DFT results

crystal; symmetry; system; functional; remark; result
bond scission of adsorbed CCHCCHO that gives CCHCCO* and H* on ruthenium (10-11); -; -; harmonic transition-state theory on optB88-vdW//rev-vdW-DF2; the same calculation in rev-vdW-DF2 missed its lab check on barriers; "log10 of the forward rate constant in s⁻¹ (200 °C) 6.4; log10 of the forward rate constant in s⁻¹ (300 °C) 7.5; log10 of the forward rate constant in s⁻¹ (400 °C) 8.3; log10 of the backward rate constant in s⁻¹ (300 °C, per site at unit coverages) 6.1"
hydroxylated β-Ga2O3(010) surface (5.8 terminal OH nm⁻², 5.8 bridging OH nm⁻²) after substitution of Cl for 11.6 OH nm⁻²; -; removal of one surface atom as GaCl3(g), surface unit cell of 1.37 nm²; HSE06//r2SCAN+rVV10; "not checked against measurements; a rebuilt layer, which a real surface needn't reach; an upper bound"; removal energy (at the easiest site found, with any ligands taken from the surface) 0.88 eV
monoclinic HfO2; P21/c; interstitial N, net spin 0 μB at charge +1 and 1 μB at charge 0, in a metastable form at charge 0; r2SCAN meta-GGA; "one vibration describes it poorly; the host also self-traps holes; such barriers missed their lab check, and real ones can be far lower"; classical capture barrier from the configuration-coordinate curves (hole capture at charge 0) 0.06 eV
nitrogen dangling bond with two Ga and one Al back-bond neighbors near the interface between Al2O3 and Al0.25Ga0.75N(0001); -; 1.1 Å into the Al0.25Ga0.75N from interface 2, the N face, (000-1), of Al0.25Ga0.75N against Al2O3, total charge +1, reaction: among the atoms of N-H + H on an anion, a step that breaks N-H and O-H and forms N-H and O-H; HSE06 + transition-state theory with a kT/h prefactor; "one path at one site in one model; a more direct path may be much lower; more than one step, with one saddle converged; not checked against measurements"; "log10 of the zero-point-corrected forward rate per second (at 125 °C) 5.0; log10 of the zero-point-corrected forward rate per second (at 400 °C) 8.5; log10 of the zero-point-corrected reverse rate per second (at 125 °C) 5.0; log10 of the zero-point-corrected reverse rate per second (at 400 °C) 8.5"
reaction MoOCl4(g) + 3 SiH4(g) → Mo(s) + 2 SiCl2(g) + SiH3OH(g) + 4 H2(g); -; -; optB88-vdW//rev-vdW-DF2; this method missed its lab check, putting depositions too far uphill; "electronic reaction energy -0.03 eV; reaction free energy with each gas at 1 bar (200 °C) -2.11 eV; reaction free energy with each gas at 1 bar (300 °C) -2.52 eV; reaction free energy with each gas at 1 bar (400 °C) -2.94 eV"
reaction between H2O and Al(OH)2(OAlF(OH)(H2O))(H2O) in water yielding AlF(OH)2(H2O) and Al(OH)3(H2O); -; undissociated solutes at 1 mol L⁻¹ in pure water, no explicit solvent molecules; PBE0-D3(BJ)/SMD//B3LYP-D4; checked against only a few measurements; Gibbs energy of reaction at 25 °C 44.3 kJ/mol
interstitial O in amorphous In-Ga-Zn-O with an In:Ga:Zn atomic ratio of 2:1:3; -; at a site where it rests at charge 0 as a peroxide ion, with O bonded to Zn at 1.95 Å, Zn at 1.97 Å, Zn at 2.43 Å, and O bonded to Zn at 1.95 Å, In at 2.22 Å; HISS; "a learned potential made the glass; not checked against measurements, and a related check on crystals missed; a single hole may be bound too weakly; one site in one model; a lower form of another sort isn't counted"; effective correlation energy U -2.13 eV
amorphous InGaZnO4; -; "O atom (bonded to 1 In, 1 Ga and 1 Zn; 3.19 Å from the defect) at interstitial H (charge -1; as H on metal; nearest metals In at 1.8 Å, In at 2.0 Å, Ga at 3.0 Å, Ga at 3.0 Å and In at 3.1 Å)"; r2SCAN meta-GGA; "not checked against measurements; a learned potential made the glass; usually not the lowest form at this charge; includes a lasting rearrangement of the glass; without the cell's charged background, about 0.2 eV higher per unit of positive charge; with the core hole its sign may differ"; "initial-state O 1s binding-energy shift (relative to its element's mean in the defect-free film) -0.11 eV; initial-state O 1s binding-energy shift (relative to the same atom without the defect) -0.07 eV"